At the HSEsol level, hexagonal TaInS2 in P-6m2, #187 shows a computed band gap of 0.00 eV.
At the PBEsol level, trigonal ordered Ga0.5Al0.5N in P3m1, #156 (under biaxial strain of +1.2% in the (0001) plane) shows a reciprocal of the direction-averaged inverse hole effective mass of 0.989 mₑ, a polycrystalline shear modulus in the Voigt-Reuss-Hill approximation of 110.9 GPa, a polycrystalline Young's modulus (Hill) of 276.4 GPa, an elastic stiffness coefficient c11 of 341.3 GPa and an elastic stiffness coefficient c12 of 115.4 GPa.
At the MACE-MPA-0+D3(BJ) (machine-learned potential) level, B3N2P in I-4m2 (+2% biaxial strain in the (100) plane) shows a total energy per atom referenced to zero strain of 9.215 meV/atom and a half-trace of the in-plane stress tensor (compression negative) of 9.900 GPa.
At the PET-OMAD-S (machine-learned potential) level, half-Heusler ZrRuSb shows a bulk modulus K of 131 GPa.
According to PW91, cubic columbium in Im-3m, #229 (-2% axial strain in the [110] direction) has a mean density of states in a window of roughly ±0.2 eV centred on EF of 1.522 states/eV per atom and an average vF of 5.551 10⁵ m/s.
At the PBEsol level, rock-salt SrTe in Fm-3m (+1.6% biaxial strain in the (001) plane, other dimensions held) (remark: doubtful) shows a CBM effective mass of 0.35 mₑ.
At the PBEsol level, InAl2P3 in I-4m2 (on the lattice of GaAl2P3) shows a mean NN distance of 2.340 Å and a ⟨d⟩ from the In site to its 4 NNs of 2.459 Å.
According to LDA, cubic NiGa in Pm-3m, #221 (in the unit cell of RuGa) has a mean density of states in a window of roughly ±0.2 eV centred on EF of 0.531 states/eV per atom, an average vF of 6.193 10⁵ m/s and a largest local spin magnetic moment μ_spin of 0.000 Bohr magnetons.